Calculated properties

Re3Ru (Imm2) (-2.4% uniaxial strain along [001]) was studied in PBEsol, where its volume equals 14.1 Å³/atom.

Within PBEsol, InGa2AlAs4 (P-42m) is found to have a volume of 24.0 Å³/atom.